Task: estimate the r2SCAN result for orthorhombic Sn2GePb7 (Imm2).
Answer: density 7.584 g/cc, average nearest-neighbour interatomic distance 2.902 angstrom, a-axis length 4.732 angstrom, unit-cell edge length b 4.768 angstrom, c lattice constant 34.16 angstrom and ⟨d⟩ from the Pb site to its 4 NNs 2.962 angstrom

Q: What does r2SCAN give for tetragonal PbHgSSe (P4/mmm)?
A: The density is 8.554 g/cc, the average nearest-neighbour interatomic distance is 2.904 angstrom, the a-axis length is 4.106 angstrom, the c lattice constant is 5.973 angstrom and the ⟨d⟩ from the Hg site to its 6 NNs is 2.931 angstrom.

Q: What does PBEsol give for tetragonal MoTiN2 (P4/mmm)?
A: The density is 7.434 g/cc, the average nearest-neighbour interatomic distance is 2.122 angstrom, the a-axis length is 3.001 angstrom, the c lattice constant is 4.261 angstrom and the ⟨d⟩ from the Mo site to its 6 NNs is 2.125 angstrom.

Task: estimate the rev-vdW-DF2 result for 1T-PdSe2 (P-3m1).
Answer: density 7.355 g/cc, average nearest-neighbour interatomic distance 2.542 angstrom, a-axis length 3.779 angstrom, c lattice constant 4.825 angstrom and minimum Pd–neighbor distance d_min 2.542 angstrom
Experiment gives PdSe2 (distorted pyrite-type orthorhombic, Pbca) a density of 6.77 g/cm³.

Q: What does rev-vdW-DF2 give for WMoTe4 (P-6m2)?
A: The density is 8.600 g/cc, the average nearest-neighbour interatomic distance is 2.734 angstrom, the a-axis length is 3.535 angstrom, the c lattice constant is 14.10 angstrom and the ⟨d⟩ from the W site to its 6 NNs is 2.737 angstrom.

Q: What does PBE+D3(BJ) give for monoclinic WMoS4 (Pm)?
A: The density is 6.409 g/cc, the average nearest-neighbour interatomic distance is 2.409 angstrom, the a-axis length is 5.685 angstrom, the unit-cell edge length b is 3.186 angstrom, the c lattice constant is 11.74 angstrom and the conventional unit-cell parameter β is 96.25 deg.

Q: What does PBEsol give for tetragonal LuNbO4 (P-4m2) (at a pressure of 12 GPa)?
A: The density is 8.951 g/cc.

Task: estimate the PBE+D3(BJ) result for orthorhombic SbNbCl4I4 (Pmmm).
Answer: density 4.666 g/cc and average nearest-neighbour interatomic distance 2.616 angstrom

Task: estimate the PBEsol result for tetragonal NbTiN2 (P4/mmm).
Answer: density 7.040 g/cc, average nearest-neighbour interatomic distance 2.143 angstrom, a-axis length 3.048 angstrom, c lattice constant 4.285 angstrom and ⟨d⟩ from the Nb site to its 6 NNs 2.151 angstrom

Task: estimate the PBEsol result for NaCl-type SnAs.
Answer: density 6.887 g/cc, average nearest-neighbour interatomic distance 2.858 angstrom, a-axis length 5.716 angstrom and ⟨d⟩ from the Sn site to its 3 NNs 2.858 angstrom
When it is measured, a = 5.727 Å (NaCl type).

Task: estimate the PBEsol result for CoPtPd (P3m1).
Answer: density 14.70 g/cc, average nearest-neighbour interatomic distance 2.581 angstrom, a-axis length 2.692 angstrom, c lattice constant 6.490 angstrom and ⟨d⟩ from the Pd site to its 12 NNs 2.697 angstrom

Q: What does LDA give for monoclinic HfGeO4 (Pc)?
A: The density is 8.585 g/cc, the average nearest-neighbour interatomic distance is 1.854 angstrom, the a-axis length is 4.802 angstrom, the unit-cell edge length b is 4.875 angstrom, the c lattice constant is 5.238 angstrom and the conventional unit-cell parameter β is 96.24 deg.

Task: estimate the PBEsol result for tetragonal ScBa2TaO6 (P4/mmm) (67% unlike-species pairs, P4/mmm ordering).
Answer: density 7.166 g/cc, average nearest-neighbour interatomic distance 2.179 angstrom, a-axis length 5.817 angstrom and c lattice constant 4.085 angstrom

Task: estimate the PBE result for rhombohedral Li4AgCuAs2 (R3m).
Answer: density 4.936 g/cc, average nearest-neighbour interatomic distance 2.617 angstrom, a-axis length 4.360 angstrom, c lattice constant 21.40 angstrom and ⟨d⟩ from the As site to its 14 NNs 2.850 angstrom

Q: What does r2SCAN give for KFeBr4 (P4/mmm)?
A: The density is 3.250 g/cc, the average nearest-neighbour interatomic distance is 2.748 angstrom, the a-axis length is 5.046 angstrom, the c lattice constant is 8.319 angstrom and the ⟨d⟩ from the K site to its 8 NNs is 3.934 angstrom.

Task: estimate the PBE+D3(BJ) result for hexagonal InGaTe2 (P6_3mc).
Answer: density 5.642 g/cc, average nearest-neighbour interatomic distance 2.690 angstrom, a-axis length 4.178 angstrom, c lattice constant 17.12 angstrom and ⟨d⟩ from the Te site to its 3 NNs 2.768 angstrom

Task: estimate the PBEsol result for monoclinic Sc2Ga3Al3N8 (Pm).
Answer: density 4.359 g/cc, average nearest-neighbour interatomic distance 1.932 angstrom, a-axis length 5.584 angstrom, unit-cell edge length b 3.225 angstrom, c lattice constant 10.41 angstrom and conventional unit-cell parameter β 90.00 deg

Q: What does PBEsol give for tetragonal Tl4PtNiH4 (P4/mmm)?
A: The density is 11.31 g/cc, the average nearest-neighbour interatomic distance is 1.959 angstrom, the a-axis length is 3.545 angstrom, the c lattice constant is 12.56 angstrom and the average distance from the Tl site to its first coordination shell is 2.792 angstrom.

Task: estimate the PBE result for tetragonal Sr2FeNbO6 (P4/mmm).
Answer: density 5.452 g/cc, average nearest-neighbour interatomic distance 2.116 angstrom, a-axis length 3.967 angstrom, c lattice constant 8.131 angstrom and ⟨d⟩ from the Fe site to its 6 NNs 2.023 angstrom

Q: What does r2SCAN give for orthorhombic WTaSi4 (Cmme)?
A: The density is 9.463 g/cc, the average nearest-neighbour interatomic distance is 2.633 angstrom, the a-axis length is 4.592 angstrom, the unit-cell edge length b is 7.962 angstrom, the c lattice constant is 9.159 angstrom and the ⟨d⟩ from the Ta site to its 10 NNs is 2.656 angstrom.

Task: estimate the PBEsol result for PdIn4 (C2/m).
Answer: density 8.343 g/cc, average nearest-neighbour interatomic distance 2.842 angstrom, a-axis length 5.600 angstrom, unit-cell edge length b 3.307 angstrom, c lattice constant 12.39 angstrom and conventional unit-cell parameter β 101.2 deg

Task: estimate the PBE result for BaCaTi2O6 (P4mm).
Answer: density 4.709 g/cc, average nearest-neighbour interatomic distance 2.032 angstrom, a-axis length 3.902 angstrom and ⟨d⟩ from the Ca site to its 12 NNs 2.808 angstrom

Task: estimate the PBEsol result for NaCl-type SnSe.
Answer: density 6.249 g/cc, average nearest-neighbour interatomic distance 2.972 angstrom, a-axis length 5.945 angstrom and ⟨d⟩ from the Se site to its 6 NNs 2.972 angstrom
As measured, it has a = 6.02 Å (cF8). As measured, SnSe (orthorhombic distorted rock salt, Pnma) has a density of 6.18 g/cm³ (300 K).

Task: estimate the PBEsol result for B2 ScAg (Pm-3m).
Answer: density 6.555 g/cc, average nearest-neighbour interatomic distance 2.930 angstrom, a-axis length 3.383 angstrom and ⟨d⟩ from the Sc site to its 8 NNs 2.930 angstrom
Experimentally, it has a = 3.412 Å (CsCl type, 298 K).